Relaxed structures from a DFT study of these cases:
- the reaction Ni* + DME(g) → Ni(DME)* (DME = 1,2-dimethoxyethane) at the added Ni atom (originally bonded to 4 Cl) on NiCl2(10-14) with one added NiCl2 unit
- the reaction Ni(DME)* + 2 Cl* → NiCl2(DME)(g) (DME = 1,2-dimethoxyethane) at the added Ni atom (originally bonded to 4 Cl) on NiCl2(10-14) with one added NiCl2 unit
- the reaction Ni* + 2 Cl* → NiCl2(g) at the added Ni atom (originally bonded to 4 Cl) on NiCl2(10-14) with one added NiCl2 unit
- the reaction Ni* + 2 Cl* + DME(g) → NiCl2(DME)(g) (DME = 1,2-dimethoxyethane) at the added Ni atom (originally bonded to 4 Cl) on NiCl2(10-14) with one added NiCl2 unit
- the etch reaction NiCl2(s) + DME(g) → NiCl2(DME)(g) (DME = 1,2-dimethoxyethane) of bulk NiCl2 (R-3m)
- the added Ni atom (originally bonded to 4 Cl) carrying 1 DME (DME = 1,2-dimethoxyethane) on NiCl2(10-14) with one added NiCl2 unit

They can include metastable forms and reference structures, such as a clean host or a free molecule. Learned potentials proposed many of the starting structures, and made any amorphous part.

A slab (C4Cl50H10Ni25O2, net moment 50 μB), relaxed in r2SCAN+rVV10 with the first 18 atoms held:
91
Lattice="12.4831 0 0 -4.6805 11.5724 0 0 0 30" pbc="T T F"
Cl 9.55 1.821 6
Cl 6.689 3.749 6
Cl 3.828 5.678 6
Cl 0.968 7.607 6
Cl -1.893 9.536 6
Cl 7.73 11.464 6
Cl 4.924 1.132 6.312
Cl 2.064 3.06 6.312
Cl -0.797 4.989 6.312
Cl 8.825 6.918 6.312
Cl 5.965 8.847 6.312
Cl 3.104 10.775 6.312
Ni 7.295 1.563 6.384
Ni 4.435 3.492 6.384
Ni 1.574 5.42 6.384
Ni -1.287 7.349 6.384
Ni 8.336 9.278 6.384
Ni 5.475 11.207 6.384
Ni 4.868 1.05 8.714
Cl 7.225 1.463 8.704
Ni 2.002 2.974 8.72
Cl 4.364 3.387 8.702
Ni -0.862 4.895 8.727
Cl 1.499 5.312 8.701
Ni 8.765 6.821 8.722
Cl -1.361 7.236 8.702
Cl 3.551 8.365 8.741
Ni 5.906 8.756 8.712
Cl 8.263 9.167 8.7
Cl 0.693 10.291 8.749
Ni 3.047 10.695 8.712
Cl 5.404 11.102 8.701
Cl 2.517 0.645 8.755
Cl -0.348 2.57 8.772
Cl 9.272 4.491 8.776
Cl 6.418 6.42 8.759
Ni 2.479 0.583 11.143
Cl 4.824 0.981 11.106
Cl 1.972 2.908 11.111
Cl -0.891 4.839 11.117
Cl 4.007 5.969 11.143
Cl 8.722 6.771 11.111
Ni 3.507 8.303 11.124
Cl 5.858 8.702 11.092
Ni 0.65 10.226 11.132
Cl 2.996 10.629 11.1
Cl 0.135 0.164 11.176
Ni -0.383 2.509 11.173
Ni 9.23 4.426 11.171
Ni 6.373 6.369 11.15
Cl 1.143 7.888 11.176
Cl -1.707 9.812 11.173
Cl 9.761 2.1 11.269
Cl 6.873 4.037 11.29
Ni 3.928 5.902 13.449
Ni 0.054 0.057 13.487
Cl 9.215 4.392 13.537
Ni 1.099 7.811 13.501
Cl 3.453 8.239 13.521
Ni -1.768 9.712 13.486
Cl 0.6 10.161 13.548
Cl 2.439 0.492 13.574
Cl -0.363 2.412 13.584
Cl 6.284 6.385 13.554
Ni 9.76 2.05 13.698
Ni 6.833 4.05 13.718
Cl 7.352 1.674 13.762
Cl 4.515 3.698 13.764
Cl 5.594 11.327 13.766
Cl 1.692 5.625 13.9
Cl -1.155 7.541 13.919
Cl 8.469 9.447 13.903
H 4.706 1.571 15.649
H 8.564 5.587 15.619
Ni 7.967 0.666 15.778
O 6.96 4.322 15.806
Cl 9.638 2.153 16.079
H 5.075 3.651 16.202
H 0.567 11.527 16.179
C 7.841 5.306 16.376
Cl 3.043 10.209 16.431
C 5.124 0.993 16.475
H 7.26 6.181 16.678
O 6.437 1.465 16.827
C 5.981 3.884 16.759
H 8.366 4.876 17.231
H 4.478 1.055 17.354
H 5.757 4.713 17.438
C 6.454 2.694 17.56
H 7.483 2.823 17.893
H 5.808 2.569 18.436

A slab (C4Cl50H10Ni25O2, net moment 50 μB), relaxed in r2SCAN+rVV10 with the first 18 atoms held:
91
Lattice="12.4831 0 0 -4.6805 11.5724 0 0 0 30" pbc="T T F"
Cl 9.55 1.821 6
Cl 6.689 3.749 6
Cl 3.828 5.678 6
Cl 0.968 7.607 6
Cl -1.893 9.536 6
Cl 7.73 11.464 6
Cl 4.924 1.132 6.312
Cl 2.064 3.06 6.312
Cl -0.797 4.989 6.312
Cl 8.825 6.918 6.312
Cl 5.965 8.847 6.312
Cl 3.104 10.775 6.312
Ni 7.295 1.563 6.384
Ni 4.435 3.492 6.384
Ni 1.574 5.42 6.384
Ni -1.287 7.349 6.384
Ni 8.336 9.278 6.384
Ni 5.475 11.207 6.384
Ni 4.862 1.041 8.713
Cl 7.226 1.456 8.699
Ni 1.997 2.966 8.724
Cl 4.359 3.382 8.699
Ni -0.86 4.895 8.727
Cl 1.496 5.309 8.702
Cl 6.417 6.436 8.746
Ni 8.77 6.833 8.72
Cl -1.357 7.242 8.701
Cl 3.557 8.358 8.745
Ni 5.911 8.765 8.713
Cl 8.268 9.177 8.702
Ni 3.05 10.691 8.713
Cl 5.409 11.103 8.704
Cl 2.505 0.639 8.765
Cl -0.352 2.562 8.776
Cl 9.278 4.504 8.767
Cl 0.698 10.284 8.751
Cl 4.837 0.98 11.091
Cl 1.965 2.914 11.111
Cl -0.903 4.849 11.115
Ni 6.37 6.369 11.129
Cl 8.716 6.779 11.112
Ni 3.513 8.293 11.125
Cl 5.864 8.692 11.104
Ni 0.665 10.227 11.139
Cl 3.012 10.618 11.099
Ni 2.481 0.585 11.157
Cl 9.732 2.128 11.242
Ni -0.397 2.502 11.174
Cl 6.865 4.042 11.151
Ni 9.231 4.446 11.168
Cl 4.007 5.952 11.157
Cl 1.156 7.879 11.18
Cl -1.688 9.81 11.185
Cl 0.145 0.171 11.324
Cl 2.558 0.532 13.547
Cl -0.443 2.504 13.537
Ni 6.778 3.907 13.459
Ni 3.933 5.846 13.47
Ni 1.1 7.796 13.503
Cl 3.466 8.213 13.537
Ni -1.707 9.741 13.501
Cl 9.118 4.408 13.582
Cl 6.293 6.281 13.552
Cl 0.648 10.149 13.554
Cl 7.344 1.708 13.726
Ni 9.659 2.08 13.673
Cl 5.603 11.321 13.68
Ni 0.183 0.204 13.778
Cl 4.521 3.664 13.882
Cl 1.691 5.602 13.909
Cl -1.145 7.548 13.919
Cl 8.538 9.514 13.954
H 1.624 2.312 15.247
H 5.216 8.543 15.55
Ni 4.749 11.271 15.823
O 0.586 0.664 15.924
H 6.917 8.141 15.898
Cl 9.811 1.923 16.045
C 1.166 1.964 16.165
C 6.031 8.667 16.256
O 6.326 10.074 16.322
H 0.39 2.664 16.481
H 8.298 9.711 16.731
Cl 3.109 10.29 16.783
H 1.932 1.867 16.938
C 7.479 10.314 17.133
C 0.047 0.188 17.165
H 5.725 8.309 17.242
H 11.679 0.813 17.453
H 0.826 0.296 17.929
H 7.266 9.995 18.16

A slab (C4Cl50H10Ni25O2, net moment 50 μB), relaxed in r2SCAN+rVV10 with the first 18 atoms held:
91
Lattice="12.4831 0 0 -4.6805 11.5724 0 0 0 30" pbc="T T F"
Cl 9.55 1.821 6
Cl 6.689 3.749 6
Cl 3.828 5.678 6
Cl 0.968 7.607 6
Cl -1.893 9.536 6
Cl 7.73 11.464 6
Cl 4.924 1.132 6.312
Cl 2.064 3.06 6.312
Cl -0.797 4.989 6.312
Cl 8.825 6.918 6.312
Cl 5.965 8.847 6.312
Cl 3.104 10.775 6.312
Ni 7.295 1.563 6.384
Ni 4.435 3.492 6.384
Ni 1.574 5.42 6.384
Ni -1.287 7.349 6.384
Ni 8.336 9.278 6.384
Ni 5.475 11.207 6.384
Ni 4.862 1.041 8.713
Cl 7.226 1.456 8.7
Ni 1.997 2.967 8.723
Cl 4.359 3.382 8.699
Ni -0.86 4.895 8.726
Cl 1.497 5.309 8.702
Cl 6.417 6.436 8.746
Ni 8.769 6.833 8.72
Cl -1.357 7.242 8.702
Cl 3.558 8.359 8.745
Ni 5.911 8.765 8.713
Cl 8.267 9.177 8.703
Ni 3.05 10.692 8.713
Cl 5.41 11.104 8.704
Cl 2.505 0.639 8.765
Cl -0.352 2.562 8.776
Cl 9.277 4.503 8.766
Cl 0.699 10.283 8.752
Cl 4.838 0.98 11.091
Cl 1.965 2.913 11.111
Cl -0.904 4.849 11.115
Ni 6.37 6.37 11.13
Cl 8.716 6.778 11.112
Ni 3.513 8.292 11.125
Cl 5.862 8.694 11.105
Ni 0.665 10.226 11.139
Cl 3.012 10.618 11.1
Ni 2.483 0.586 11.157
Cl 9.732 2.126 11.244
Ni -0.396 2.502 11.174
Cl 6.863 4.043 11.151
Ni 9.229 4.445 11.167
Cl 4.008 5.953 11.158
Cl 1.157 7.879 11.18
Cl -1.688 9.81 11.184
Cl 0.145 0.171 11.324
Cl 2.56 0.533 13.547
Cl -0.441 2.504 13.536
Ni 6.779 3.907 13.459
Ni 3.934 5.846 13.47
Ni 1.1 7.797 13.503
Cl 3.466 8.214 13.538
Ni -1.705 9.74 13.5
Cl 9.119 4.41 13.58
Cl 6.293 6.283 13.553
Cl 0.649 10.149 13.554
Cl 7.344 1.709 13.726
Ni 9.659 2.081 13.673
Cl 5.604 11.322 13.682
Ni 0.183 0.205 13.777
Cl 4.522 3.664 13.882
Cl 1.692 5.602 13.91
Cl -1.145 7.547 13.919
Cl 8.538 9.515 13.951
H 1.619 2.314 15.243
H 5.199 8.542 15.567
Ni 4.746 11.275 15.823
O 0.585 0.663 15.921
H 6.905 8.14 15.888
Cl 9.811 1.925 16.044
C 1.17 1.96 16.163
C 6.025 8.665 16.26
O 6.321 10.072 16.325
H 0.398 2.659 16.491
H 8.296 9.708 16.719
Cl 3.105 10.299 16.786
H 1.943 1.857 16.928
C 7.48 10.311 17.127
C 0.048 0.184 17.162
H 5.736 8.304 17.25
H 11.68 0.809 17.451
H 0.828 0.291 17.925
H 7.273 9.989 18.156

A slab (C4Cl50H10Ni25O2, net moment 50 μB), relaxed in r2SCAN+rVV10 with the first 18 atoms held:
91
Lattice="12.4831 0 0 -4.6805 11.5724 0 0 0 30" pbc="T T F"
Cl 9.55 1.821 6
Cl 6.689 3.749 6
Cl 3.828 5.678 6
Cl 0.968 7.607 6
Cl -1.893 9.536 6
Cl 7.73 11.464 6
Cl 4.924 1.132 6.312
Cl 2.064 3.06 6.312
Cl -0.797 4.989 6.312
Cl 8.825 6.918 6.312
Cl 5.965 8.847 6.312
Cl 3.104 10.775 6.312
Ni 7.295 1.563 6.384
Ni 4.435 3.492 6.384
Ni 1.574 5.42 6.384
Ni -1.287 7.349 6.384
Ni 8.336 9.278 6.384
Ni 5.475 11.207 6.384
Ni 4.869 1.05 8.715
Cl 7.225 1.463 8.703
Ni 2.003 2.974 8.721
Cl 4.365 3.387 8.701
Ni -0.861 4.895 8.728
Cl 1.499 5.312 8.7
Ni 8.766 6.821 8.723
Cl -1.361 7.237 8.701
Cl 3.551 8.365 8.741
Ni 5.906 8.756 8.712
Cl 8.264 9.166 8.699
Cl 0.694 10.291 8.749
Ni 3.047 10.695 8.714
Cl 5.404 11.103 8.7
Cl 2.519 0.646 8.755
Cl -0.347 2.571 8.773
Cl 9.272 4.492 8.778
Cl 6.42 6.419 8.76
Ni 2.48 0.586 11.143
Cl 4.825 0.982 11.106
Cl 1.973 2.909 11.112
Cl -0.89 4.841 11.119
Cl 4.008 5.967 11.142
Cl 8.722 6.772 11.112
Ni 3.508 8.303 11.124
Cl 5.86 8.7 11.091
Ni 0.652 10.228 11.133
Cl 2.997 10.629 11.101
Cl 0.137 0.165 11.177
Ni -0.382 2.511 11.174
Ni 9.231 4.427 11.173
Ni 6.374 6.369 11.151
Cl 1.141 7.89 11.177
Cl -1.706 9.815 11.175
Cl 9.762 2.102 11.268
Cl 6.876 4.04 11.289
Ni 3.927 5.903 13.449
Ni 0.054 0.059 13.49
Cl 9.215 4.395 13.539
Ni 1.1 7.813 13.502
Cl 3.454 8.24 13.521
Ni -1.766 9.716 13.489
Cl 0.602 10.164 13.55
Cl 2.439 0.495 13.574
Cl -0.362 2.413 13.584
Cl 6.284 6.385 13.554
Ni 9.761 2.053 13.696
Ni 6.832 4.048 13.719
Cl 7.353 1.673 13.765
Cl 4.513 3.697 13.763
Cl 5.593 11.327 13.762
Cl 1.692 5.627 13.899
Cl -1.154 7.544 13.92
Cl 8.471 9.45 13.901
H 4.767 1.51 15.602
H 8.507 5.643 15.598
Ni 7.987 0.652 15.772
O 6.951 4.321 15.802
Cl 9.645 2.151 16.076
H 5.083 3.612 16.198
H 0.585 11.489 16.238
C 7.836 5.3 16.377
Cl 3.077 10.196 16.432
C 5.151 0.972 16.472
O 6.461 1.443 16.835
C 5.984 3.86 16.756
H 7.248 6.14 16.754
H 8.419 4.844 17.179
H 4.48 1.096 17.325
H 5.744 4.684 17.436
C 6.475 2.679 17.558
H 7.506 2.817 17.883
H 5.837 2.554 18.44
